DFT results

Task: estimate the r2SCAN result for the (010) surface plane of Cr₂FeP₃ (#62).
Answer: workfunction 4.8 eV

Task: estimate the r2SCAN result for olivine manganese(II) orthogermanate.
Answer: maximum altermagnetic splitting ΔE_max 0.13 eV, mean altermagnetic band splitting 0.016 eV and energy by which the lowest altermagnetic ordering is favored over its best non-AM competitor 2.2 meV per magnetic atom

Task: estimate the r2SCAN result for YCo3Ti2N4 (C2/m).
Answer: theoretical density 6.26 g/cm3, energy above the lowest-energy combination of other phases 116 meV/atom, cohesive energy (E_coh) 5.77 eV atom⁻¹ and D(EF) 0.28 per eV per atom

Task: estimate the HSE06 result for B2O3 (R3).
Answer: calculated minimum direct energy gap 8.23 eV

Q: What does r2SCAN give for CaPd₂SeO₆ (#65)?
A: The calculated bandgap energy is 0.0 eV.

Q: What does r2SCAN give for the (001) surface plane of Zr₂Co₂In (#127)?
A: The surface energy per unit area is 1.8 J m⁻².

Q: What does r2SCAN give for In₃O₄ (#71)?
A: The theoretical density is 6.53 g/cm3, the energy above the lowest-energy combination of other phases is 173 meV/atom, the cohesive energy (E_coh) is 4.24 eV atom⁻¹ and the D(EF) is 0.01 per eV per atom.

Q: What does r2SCAN give for MgVCrCuZnSn (#8)?
A: The formation energy per atom is -0.1 eV atom⁻¹.